{"formula": "aqueous cleavage of the Si-O bond of Si(CH3)-O at a corner of the cage Si4O6, whose other corners bear H (a cluster model of a low-k organosilicate) by HF with H3O⁺", "case": "with 3 extra water molecules treated explicitly, 1 mol L⁻¹ preassembled etchant, via an associative pathway", "xc": "PBE0-D3(BJ)/SMD//B3LYP-D4", "remark": "this method missed its lab check", "G(reactant complex) − G(separated reactants) at 25 °C [kJ mol⁻¹]": 28.9, "ΔG_IM relative to the sum of the isolated reactants (adduct intermediate, T = 25 °C) [kJ mol⁻¹]": 71.3, "free energy at 25 °C of the transition state TS2 for Si–O cleavage with 2-fold H transfer relative to the reactants at infinite separation [kJ mol⁻¹]": 75.8, "Gibbs free energy of the product complex relative to the separated reactants at 25 °C [kJ mol⁻¹]": -51.9}
{"formula": "aqueous cleavage of the Ge-O bond of Ge(OH)3-OSi(OH)3 (a cluster model of SiGe's oxide) by H2O2 (keeping its O-O bond)", "case": "3 extra explicit H2O, [etchant] = 1 M, associative pathway", "xc": "r²SCAN-D4/SMD//B3LYP-D4", "remark": "this method missed its lab check", "G(reactant complex) − G(separated reactants) at 25 °C [kJ mol⁻¹]": 1.9, "first transition-state free energy with respect to infinitely separated reactants (germanium–oxygen bond formation and hydrogen transfer, 25 °C) [kJ mol⁻¹]": 31.7, "Gibbs free energy at 25 °C of adduct intermediate Int1 referenced to the infinitely separated reactants [kJ mol⁻¹]": 28.2, "free energy of the hydrogen-transfer transition state TS2 with respect to the isolated reactants at 25 °C [kJ mol⁻¹]": 29.4, "G(INT2, adduct) − G(separated reactants) at 25 °C [kJ mol⁻¹]": 31.5, "free energy at 25 °C of the third activated complex (cleavage of the Ge-O bond) with the separated reactants taken as zero [kJ mol⁻¹]": 42.0}
{"formula": "the aqueous cleavage of the Sn-O bond of Sn(OH)3-OSn(OH)2CH3 (a cluster model of a tin-oxo resist) by HF with H3O⁺", "case": "3 further explicit waters, etchant at 1 mol/L, its parts already together, a path on which the metal first binds the new group", "xc": "r²SCAN-D4/SMD//B3LYP-D4", "remark": "this method missed its lab check; includes the metal's uptake of water; the metal may hold too few waters; forms with a further bridge, which can be much lower, were left out", "G(reactant complex) − G(separated reactants) at 25 °C [kJ mol⁻¹]": -96.6, "free energy of the Sn–F bond-forming transition state TS1 relative to the isolated reactants at 25 °C [kJ mol⁻¹]": -50.0, "G(first intermediate) − G(separated reactants) at 25 °C (intermediate with the bond intact and a new non-water group on the metal) [kJ mol⁻¹]": -109.1, "Gibbs energy ΔG at 25 °C of transition state 2 (2 hydrogen transfers) referenced to infinitely separated reactants [kJ mol⁻¹]": -98.8, "Gibbs free energy of the second intermediate (bond intact, new non-water ligand on the metal) relative to the separated reactants at 25 °C [kJ mol⁻¹]": -115.9, "free energy at 25 °C of the third activated complex (cleavage of the Sn-O bond) with the separated reactants taken as zero [kJ mol⁻¹]": -78.7}
{"formula": "aqueous-phase acidic hydrolysis of the silicon–nitrogen bond by H3O⁺ in silicon nitride modeled as the Si(NH2)2F-NHSiH3 cluster", "case": "3 extra explicit H2O, [etchant] = 1 M, associative pathway", "xc": "DLPNO-CCSD(T)/CBS//B3LYP-D4 plus ωB97M-V/SMD solvation", "remark": "this method missed its lab check", "G(reactant complex) − G(separated reactants) at 25 °C [kJ mol⁻¹]": -4.0, "free energy of the Si–O bond-forming transition state TS1 relative to the isolated reactants at 25 °C [kJ mol⁻¹]": 12.0, "Gibbs free energy at 25 °C of adduct intermediate Int1 referenced to the infinitely separated reactants [kJ mol⁻¹]": -9.5, "free energy of the hydrogen-transfer transition state TS2 with respect to the isolated reactants at 25 °C [kJ mol⁻¹]": -5.4, "G(INT2, adduct) − G(separated reactants) at 25 °C [kJ mol⁻¹]": -10.7, "Gibbs energy of the third reaction intermediate (adduct) minus the summed Gibbs energies of the individual reactants at 25 °C [kJ mol⁻¹]": -64.4}
{"formula": "the aqueous cleavage of the Si-N bond of Si(OH)3-NH2 (a cluster model of silicon nitride) by F⁻", "case": "no further explicit waters, etchant at 1 mol/L, associative path", "xc": "DLPNO-CCSD(T)/CBS//B3LYP-D4 plus ωB97M-V/SMD solvation", "remark": "this method missed its lab check; with so few waters the separated reactants lie too high, so the etchant seems too reactive", "G(reactant complex) − G(separated reactants) at 25 °C [kJ mol⁻¹]": -33.7, "free energy of the Si–F bond-forming transition state TS1 relative to the isolated reactants at 25 °C [kJ mol⁻¹]": 23.2, "ΔG_IM relative to the sum of the isolated reactants (adduct intermediate, T = 25 °C) [kJ mol⁻¹]": -26.3, "Gibbs free energy of the product complex relative to the separated reactants at 25 °C [kJ mol⁻¹]": -79.0}
{"formula": "the aqueous cleavage of the Si-Si bond of SiH(SiH3)2-SiH3 (a cluster model of silicon) by water (helped by HF)", "case": "3 further explicit waters, etchant at 1 mol/L, direct path with no adduct", "xc": "ωB97M-V/C-PCM//B3LYP-D4", "remark": "this method missed its lab check", "G(reactant complex) − G(separated reactants) at 25 °C [kJ mol⁻¹]": 35.2, "activation free energy with respect to the isolated reactants at 25 °C (Si–Si scission with Si–O formation and 5 H transfers) [kJ mol⁻¹]": 166.7, "Gibbs free energy of the product complex relative to the separated reactants at 25 °C [kJ mol⁻¹]": -23.1}
{"formula": "the aqueous cleavage of the Ti-O bond of Ti(OH)3-OSi(OH)3 (a cluster model of a silicate of Ti) by HCl", "case": "3 further explicit waters, etchant at 1 mol/L, its parts already together, a path on which the metal first binds the new group", "xc": "LC-ωPBE-D3(BJ)/SMD//B3LYP-D4", "remark": "this method missed its lab check; includes the metal's uptake of water; the metal may hold too few waters; forms with a further bridge, which can be much lower, were left out", "G(reactant complex) − G(separated reactants) at 25 °C [kJ mol⁻¹]": -15.6, "free energy of the Ti–Cl bond-forming transition state TS1 relative to the isolated reactants at 25 °C [kJ mol⁻¹]": -9.4, "G(first intermediate) − G(separated reactants) at 25 °C (intermediate with the bond intact and a new non-water group on the metal) [kJ mol⁻¹]": -21.9, "free energy of the hydrogen-transfer transition state TS2 with respect to the isolated reactants at 25 °C [kJ mol⁻¹]": 3.6, "Gibbs free energy of the second intermediate (bond intact, new non-water ligand on the metal) relative to the separated reactants at 25 °C [kJ mol⁻¹]": -0.4, "free energy at 25 °C of the third activated complex (cleavage of the Ti-O bond) with the separated reactants taken as zero [kJ mol⁻¹]": 22.2}
{"formula": "H3PO4-assisted Si(OH)2F-NHSiH3 + H2O reaction (aqueous Si–N cleavage, silicon nitride cluster model)", "case": "3 extra explicit H2O, [etchant] = 1 M, associative pathway", "xc": "r²SCAN-D4/SMD//B3LYP-D4", "remark": "this method missed its lab check", "G(reactant complex) − G(separated reactants) at 25 °C [kJ mol⁻¹]": 14.5, "free energy of the Si–O bond-forming transition state TS1 relative to the isolated reactants at 25 °C [kJ mol⁻¹]": 32.0, "Gibbs free energy at 25 °C of adduct intermediate Int1 referenced to the infinitely separated reactants [kJ mol⁻¹]": 29.5, "free energy of the hydrogen-transfer transition state TS2 with respect to the isolated reactants at 25 °C [kJ mol⁻¹]": 28.5, "G(INT2, adduct) − G(separated reactants) at 25 °C [kJ mol⁻¹]": 28.1, "Gibbs energy of the third reaction intermediate (adduct) minus the summed Gibbs energies of the individual reactants at 25 °C [kJ mol⁻¹]": 4.8}
{"formula": "SiGe etching by aqueous OH⁻ plus N(CH3)4⁺ (cluster GeH2(SiH3)-SiH3, Ge-Si bond broken)", "case": "explicit solvation by 3 extra waters, 1 molar etchant in preassociated form, direct channel, not via an adduct", "xc": "r²SCAN-D4/SMD//B3LYP-D4", "remark": "this method missed its lab check", "G(reactant complex) − G(separated reactants) at 25 °C [kJ mol⁻¹]": 26.7, "Gibbs free energy of the intermediate (bond cleaved, new group on the central atom) relative to the separated reactants at 25 °C [kJ mol⁻¹]": 107.3, "free energy of the hydrogen-transfer transition state TS2 with respect to the isolated reactants at 25 °C [kJ mol⁻¹]": 105.9, "Gibbs free energy of the product complex relative to the separated reactants at 25 °C [kJ mol⁻¹]": 21.0}
{"formula": "Ge–O bond cleavage in Ge(OH)3-OGe(OH)3 (GeO2 cluster model) by HO2⁻ in aqueous solution with the anion's O–O bond left intact", "case": "3 extra explicit H2O, [etchant] = 1 M, associative pathway", "xc": "PBE0-D3(BJ)/SMD//B3LYP-D4", "remark": "this method missed its lab check", "G(reactant complex) − G(separated reactants) at 25 °C [kJ mol⁻¹]": -25.0, "first transition-state free energy with respect to infinitely separated reactants (germanium–oxygen bond formation and hydrogen transfer, 25 °C) [kJ mol⁻¹]": -3.3, "ΔG_IM relative to the sum of the isolated reactants (adduct intermediate, T = 25 °C) [kJ mol⁻¹]": -26.5, "Gibbs free energy of TS2 (Ge–O bond cleavage) relative to the separated reactants at 25 °C [kJ mol⁻¹]": 10.5, "Gibbs free energy of the product complex relative to the separated reactants at 25 °C [kJ mol⁻¹]": -24.3}
{"formula": "aqueous-phase scission of the silicon–oxygen bond in Si(OSiH3)(OH)F-OSiH3 (a molecular model for SiO2) by H3PO4", "case": "3 extra explicit H2O, [etchant] = 1 M, associative pathway", "xc": "ωB97M-V/SMD//B3LYP-D4", "remark": "this method missed its lab check", "G(reactant complex) − G(separated reactants) at 25 °C [kJ mol⁻¹]": 11.4, "Gibbs free energy at 25 °C of adduct intermediate Int1 referenced to the infinitely separated reactants [kJ mol⁻¹]": 39.4, "free energy of the hydrogen-transfer transition state TS2 with respect to the isolated reactants at 25 °C [kJ mol⁻¹]": 53.8, "G(INT2, adduct) − G(separated reactants) at 25 °C [kJ mol⁻¹]": 52.6, "free energy at 25 °C of the third activated complex (cleavage of the Si-O bond) with the separated reactants taken as zero [kJ mol⁻¹]": 53.9, "Gibbs free energy of the product complex relative to the separated reactants at 25 °C [kJ mol⁻¹]": 32.0}
{"formula": "aqueous cleavage of the Si-O bond of Si(OH)2(O⁻)-OSiH3 (a cluster model of SiO2 in an alkali) by HF with H3O⁺", "case": "with 3 extra water molecules treated explicitly, 1 mol L⁻¹ preassembled etchant, via an associative pathway", "xc": "r²SCAN-D4/SMD//B3LYP-D4", "remark": "this method missed its lab check", "G(reactant complex) − G(separated reactants) at 25 °C [kJ mol⁻¹]": -79.8, "free energy of the Si–F bond-forming transition state TS1 relative to the isolated reactants at 25 °C [kJ mol⁻¹]": -43.9, "Gibbs free energy at 25 °C of adduct intermediate Int1 referenced to the infinitely separated reactants [kJ mol⁻¹]": -61.7, "free energy of the hydrogen-transfer transition state TS2 with respect to the isolated reactants at 25 °C [kJ mol⁻¹]": -57.3, "G(INT2, adduct) − G(separated reactants) at 25 °C [kJ mol⁻¹]": -55.7, "Gibbs free energy of the product complex relative to the separated reactants at 25 °C [kJ mol⁻¹]": -89.0}
{"formula": "aqueous Si-H hydrolysis of the SiGe model cluster SiH(GeH3)F-H by H2O", "case": "microsolvated by 3 additional waters, in pure water, associative channel", "xc": "PBE0-D3(BJ)/SMD//B3LYP-D4", "remark": "this method missed its lab check", "G(reactant complex) − G(separated reactants) at 25 °C [kJ mol⁻¹]": 19.5, "first transition-state Gibbs energy referenced to infinitely separated reactants (silicon–oxygen bond formation and 2 hydrogen transfers, 25 °C) [kJ mol⁻¹]": 58.6, "ΔG_IM relative to the sum of the isolated reactants (adduct intermediate, T = 25 °C) [kJ mol⁻¹]": 58.4, "ΔG‡ of TS2 (Si–H scission with H transfer, 25 °C) measured from the separated reactants [kJ mol⁻¹]": 64.2, "Gibbs free energy of the product complex relative to the separated reactants at 25 °C [kJ mol⁻¹]": -58.6}
{"formula": "the aqueous cleavage of the Si-Si bond of Si(OH)3-SiH3 (a cluster model of silicon) by water", "case": "4 further explicit waters, in pure water, associative path", "xc": "LC-ωPBE-D3(BJ)/SMD//B3LYP-D4", "remark": "this method missed its lab check", "G(reactant complex) − G(separated reactants) at 25 °C [kJ mol⁻¹]": 14.5, "ΔG_IM relative to the sum of the isolated reactants (adduct intermediate, T = 25 °C) [kJ mol⁻¹]": 57.7, "G(TS2) − G(separated reactants) for Si–Si breaking with 2 H transfers at 25 °C [kJ mol⁻¹]": 106.7, "Gibbs free energy of the product complex relative to the separated reactants at 25 °C [kJ mol⁻¹]": -85.6}
{"formula": "the aqueous cleavage of the Si-C bond of Si(CH3)2(OH)-CH3 (a cluster model of a low-k organosilicate) by HF", "case": "3 further explicit waters, etchant at 1 mol/L, dissociative path", "xc": "LC-ωPBE-D3(BJ)/SMD//B3LYP-D4", "remark": "this method missed its lab check", "G(reactant complex) − G(separated reactants) at 25 °C [kJ mol⁻¹]": 21.0, "Gibbs energy of the first transition state relative to the separated reactants (Si-C breaks and H transfer, 25 °C) [kJ/mol]": 157.1, "free energy of the bond-cleaved intermediate (no replacement group bound) with respect to the isolated reactants at 25 °C [kJ mol⁻¹]": 122.0, "Gibbs free energy of TS2 (Si–F bond formation) relative to the separated reactants at 25 °C [kJ mol⁻¹]": 147.5, "Gibbs free energy of the product complex relative to the separated reactants at 25 °C [kJ mol⁻¹]": -94.1}
{"formula": "the aqueous cleavage of the B-O bond of B(OH)2-OSi(OH)3 (a cluster model of borosilicate glass) by water", "case": "3 further explicit waters, in pure water, associative path", "xc": "LC-ωPBE-D3(BJ)/SMD//B3LYP-D4", "remark": "this method missed its lab check", "G(reactant complex) − G(separated reactants) at 25 °C [kJ mol⁻¹]": 9.9, "free energy of the B–O bond-forming transition state TS1 relative to the isolated reactants at 25 °C [kJ mol⁻¹]": 43.6, "Gibbs free energy at 25 °C of adduct intermediate Int1 referenced to the infinitely separated reactants [kJ mol⁻¹]": 30.2, "free energy of the hydrogen-transfer transition state TS2 with respect to the isolated reactants at 25 °C [kJ mol⁻¹]": 40.7, "G(INT2, adduct) − G(separated reactants) at 25 °C [kJ mol⁻¹]": 39.4, "free energy of the third transition state (B-O bond breaking with hydrogen transfer) with respect to the isolated reactants at 25 °C [kJ mol⁻¹]": 50.3}
{"formula": "H3O⁺-promoted P–O hydrolysis of the PSG cluster model PO(OH)2-OSi(OH)3 in water", "case": "3 extra explicit H2O, [etchant] = 1 M, associative pathway", "xc": "LC-ωPBE-D3(BJ)/SMD//B3LYP-D4", "remark": "this method missed its lab check; probably too high, as the hydronium must stay beside the bond", "G(reactant complex) − G(separated reactants) at 25 °C [kJ mol⁻¹]": 13.8, "ΔG_IM relative to the sum of the isolated reactants (adduct intermediate, T = 25 °C) [kJ mol⁻¹]": 110.0, "free energy at 25 °C of the transition state TS2 for P–O cleavage with 2-fold H transfer relative to the reactants at infinite separation [kJ mol⁻¹]": 124.4, "Gibbs free energy of the product complex relative to the separated reactants at 25 °C [kJ mol⁻¹]": 21.3}
{"formula": "aqueous-phase scission of the gallium–oxygen bond in Ga(OH)2(H2O)-OGa(OH)2(H2O) (a molecular model for Ga2O3) by HBr", "case": "3 additional explicit water molecules, 1 M preassociated etchant, incoming ligand binds to the metal first", "xc": "LC-ωPBE-D3(BJ)/SMD//B3LYP-D4", "remark": "this method missed its lab check; includes the metal's uptake of water; the metal may hold too few waters; forms with a further bridge, which can be much lower, were left out", "G(reactant complex) − G(separated reactants) at 25 °C [kJ mol⁻¹]": -10.0, "Gibbs free energy of the intermediate (bond intact, new non-water ligand on the metal) relative to the separated reactants at 25 °C [kJ mol⁻¹]": -42.9, "Gibbs free energy of TS2 (Ga–O bond cleavage) relative to the separated reactants at 25 °C [kJ mol⁻¹]": -4.9, "Gibbs free energy of the product complex relative to the separated reactants at 25 °C [kJ mol⁻¹]": -33.3}
{"formula": "wet-etch step in which aqueous F⁻ breaks the Ge-H bond of the germanium model cluster GeH2(GeH3)-H", "case": "adduct-free direct pathway, 1 M etchant, 3 added explicit waters", "xc": "r²SCAN-D4/SMD//B3LYP-D4", "remark": "this method missed its lab check", "G(reactant complex) − G(separated reactants) at 25 °C [kJ mol⁻¹]": 32.3, "free energy barrier measured from the isolated reactants at 25 °C for forming Ge–F and breaking Ge–H with H transfer [kJ mol⁻¹]": 157.3, "Gibbs free energy of the product complex relative to the separated reactants at 25 °C [kJ mol⁻¹]": 51.8}
{"formula": "the aqueous cleavage of the Si-N bond of Si(OH)3-NH2 (a cluster model of silicon nitride) by H2SO4", "case": "3 further explicit waters, etchant at 1 mol/L, its parts already together, associative path", "xc": "r²SCAN-D4/SMD//B3LYP-D4", "remark": "this method missed its lab check", "G(reactant complex) − G(separated reactants) at 25 °C [kJ mol⁻¹]": -26.0, "ΔG_IM relative to the sum of the isolated reactants (adduct intermediate, T = 25 °C) [kJ mol⁻¹]": -41.3, "free energy at 25 °C of the transition state TS2 for Si–N cleavage with 2-fold H transfer relative to the reactants at infinite separation [kJ mol⁻¹]": -11.8, "Gibbs free energy of the product complex relative to the separated reactants at 25 °C [kJ mol⁻¹]": -85.3}
{"formula": "the aqueous cleavage of the Si-O bond of SiH2(OSiH3)-OSiH3 (a cluster model of hydrogen silsesquioxane) by OH⁻", "case": "3 further explicit waters, etchant at 1 mol/L, associative path", "xc": "r²SCAN-D4/SMD//B3LYP-D4", "remark": "this method missed its lab check", "G(reactant complex) − G(separated reactants) at 25 °C [kJ mol⁻¹]": 36.5, "first transition-state free energy with respect to infinitely separated reactants (silicon–oxygen bond formation and hydrogen transfer, 25 °C) [kJ mol⁻¹]": 35.6, "ΔG_IM relative to the sum of the isolated reactants (adduct intermediate, T = 25 °C) [kJ mol⁻¹]": -1.9, "Gibbs free energy of TS2 (Si–O bond cleavage) relative to the separated reactants at 25 °C [kJ mol⁻¹]": 12.3, "Gibbs free energy of the product complex relative to the separated reactants at 25 °C [kJ mol⁻¹]": -14.1}
{"formula": "Si–Si oxidation by HO2⁻(aq) in silicon modeled as the SiHF2-SiH3 cluster", "case": "stepwise oxidation mechanism, 3 additional explicit waters, etchant concentration 1 mol/L", "xc": "LC-ωPBE-D3(BJ)/SMD//B3LYP-D4", "remark": "this method missed its lab check", "G(reactant complex) − G(separated reactants) at 25 °C [kJ mol⁻¹]": 19.9, "Gibbs free energy at 25 °C of adduct intermediate Int1 referenced to the infinitely separated reactants [kJ mol⁻¹]": 6.5, "Gibbs energy of the second transition state relative to the separated reactants (Si-O forms and Si-O breaks, 25 °C) [kJ/mol]": 24.6, "Gibbs energy of the second intermediate relative to the separated reactants (with the bond whole, 25 °C) [kJ/mol]": 9.9, "Gibbs energy of the third reaction intermediate (adduct) minus the summed Gibbs energies of the individual reactants at 25 °C [kJ mol⁻¹]": -44.5, "Gibbs energy of the fourth transition state relative to the separated reactants (Si-O forms, Si-Si breaks and O-O breaks, 25 °C) [kJ/mol]": 7.7}
{"formula": "Si-O hydrolysis aided by F⁻ (aqueous, SiO2 modeled as the cluster SiF3-OSi(OH)3)", "case": "3 extra explicit H2O, [etchant] = 1 M, associative pathway", "xc": "r²SCAN-D4/SMD//B3LYP-D4", "remark": "this method missed its lab check", "G(reactant complex) − G(separated reactants) at 25 °C [kJ mol⁻¹]": -6.3, "first transition-state Gibbs energy referenced to infinitely separated reactants (silicon–oxygen bond formation and 2 hydrogen transfers, 25 °C) [kJ mol⁻¹]": 17.9, "ΔG_IM relative to the sum of the isolated reactants (adduct intermediate, T = 25 °C) [kJ mol⁻¹]": -35.2, "Gibbs free energy of the product complex relative to the separated reactants at 25 °C [kJ mol⁻¹]": -26.7}
{"formula": "aqueous cleavage of the Sn-O bond of Sn(OH)3-OSn(OH)2CH3 (a cluster model of a tin-oxo resist) by acid hydrolysis with H3O⁺", "case": "3 additional explicit water molecules, 1 M etchant, hydrolysis", "xc": "r²SCAN-D4/SMD//B3LYP-D4", "remark": "this method missed its lab check; includes the metal's uptake of water; the metal may hold too few waters; forms with a further bridge, which can be much lower, were left out", "G(reactant complex) − G(separated reactants) at 25 °C [kJ mol⁻¹]": -66.4, "transition-state Gibbs energy with respect to the separated reactants (Sn–O scission, 25 °C) [kJ mol⁻¹]": -4.1, "Gibbs free energy of the product complex relative to the separated reactants at 25 °C [kJ mol⁻¹]": -45.3}